Simulation summary

According to GW (G0W0@PBEsol), rock-salt PbTe [Fm-3m] has a calculated band gap of 1.1 eV. When it is measured, the band gap is 0.32 eV (298 K).
According to DFT (PBEsol), Ti2VFe3 [P-3m1] has a density of 7.236 g/cm³, a mean distance to the nearest neighbour of 2.473 Å, a lattice constant a of 4.080 Å, a lattice constant c of 5.001 Å, a mean distance from Ti to its 8 nearest neighbours of 2.503 Å and a mean distance from V to its 8 nearest neighbours of 2.493 Å.
At the r2SCAN+D3(BJ) level, SnF4 [I4/mmm] (under +0.8% of biaxial strain in the (001) plane) shows a calculated widest gap near the Fermi level of 4.329 eV and a calculated gap between filled and empty levels of 4.329 eV.
At the Tersoff (force field) level, zinc-blende Si0.5Ge0.5 shows a highest zone-centre vibration of the computed cell of 446.5 cm⁻¹ and an energy of mixing from Si and Ge in the Fd-3m structure of 8.959 meV/atom.
At the rev-vdW-DF2 level, a sheet of TiZrHfS6 [R3, no. 146] (2 monolayers) shows a calculated smallest direct gap of 1.062 eV.
According to SevenNet-l3i5 (machine-learned potential), a (0001) slab of alpha-quartz silicon(IV) oxide [P3_121, no. 152] (film 7.3 angstroms in thickness) has a surface energy of 2.2 J/m². In the lab, SiO2 (quartz, P3121) shows a mean surface energy of 0.78 J/m² (powder).
According to hybrid DFT (HSE06), Bi2MnSe2Te2 [R-3m, no. 166] has a net moment of 0.7 μB per atom.
According to DFT (PBE), Sn2Mn3V2Ta [Amm2, no. 38] has a net moment of 0.6 μB per atom.